At the r2SCAN level, YNiGa2Al4 (P4/mmm, No. 123) shows a Re εr at 633 nm wavelength of 4.8 and an imaginary part of the dielectric constant at a wavelength of 633 nm of 22.

According to r2SCAN+U, ZnMn2GaO6 (P1, No. 1) has a net magnetic moment μ of 0.70 μB/atom.

According to r2SCAN, CsBeCrS3 (Cmcm) has a mean atoms-in-molecules (AIM) charge on Cs of 0.82 e, a mean atoms-in-molecules (AIM) charge on Be of 1.68 e, a mean atoms-in-molecules (AIM) charge on Cr of 1.43 e and a mean atoms-in-molecules (AIM) charge on S of -1.31 e.

According to r2SCAN+rVV10, Ba4SnTe5 (I4/mmm) has an electron effective mass mn* (density of states) of 0.82 m0, a conduction band effective density of states Nc at 300 K of 1.9e+19 per cm³, an energy offset of the second conduction band from the first of 0.28 eV, a hole effective mass mh* of 0.25 m0, a density of states effective mass of holes of 0.89 m0 and an effective valence band density of states (300 K) of 2.1e+19 per cm³.

According to r2SCAN+rVV10, C13H15F3N2OS (P2_1, No. 4) has an E_hull of 291 meV/atom, an E_coh of 4.66 eV/atom and a ρ of 1.42 g/cm^3.

According to r2SCAN, Ba2Ir4GaGe4 (Cmcm, No. 63) has a ρ × λ (worst axis) of 68.7 ×10⁻¹⁶ Ω m².

According to r2SCAN, Ca4Ga3 (R-3m, No. 166) has a wavelength of the reflectance dip of 520 nm and a reflectivity at the dip wavelength of 56 %.

At the r2SCAN+rVV10 level, C10H20CaN2O8S2 (P-1, No. 2) shows a number of electrons in occupied 1s states per H atom of 0.7, a band center ε_1s − E_VBM of occupied H states of -4.77 eV, a number of electrons in occupied 3p states per S atom of 1.5 and a band center ε_3p − E_VBM of occupied S states of -6.02 eV.